PBEsol gives Ti-site co-substituted BaTiO3 perovskite (1 Al + 1 Nb, 8-f.u. cell) (lowest-energy configuration found, relaxed to zero stress, space group Cm) (remark: not checked against measurements) a lowest zone-centre optical mode frequency (40-atom cell, LO–TO splitting neglected) of 97 1/cm and a maximum zone-center optical frequency ω_max for the 40-atom cell excluding LO-TO splitting of 788 1/cm.

PBEsol predicts that the 12-formula-unit rutile TiO2 cell containing 3 B in place of Ti and 1 more in interstitial positions (lowest-energy configuration found, zero stress, space group P1) (remark: not checked against measurements; the rutile cell is partly reconstructed; the rutile cell can't hold a distortion that may lower it) has a lowest zone-centre optical mode frequency (37-atom cell, LO–TO splitting neglected) of 88 1/cm and a maximum zone-center optical frequency ω_max for the 37-atom cell excluding LO-TO splitting of 1284 1/cm.

PBEsol predicts that anatase TiO2 co-doped with 1 Sc and 1 Sb on Ti sites per 16 formula units (unstressed, most stable arrangement identified, Pm space group) (remark: not checked against measurements) has a lowest zone-centre optical mode frequency (48-atom cell, LO–TO splitting neglected) of 53 1/cm and a maximum zone-center optical frequency ω_max for the 48-atom cell excluding LO-TO splitting of 825 1/cm.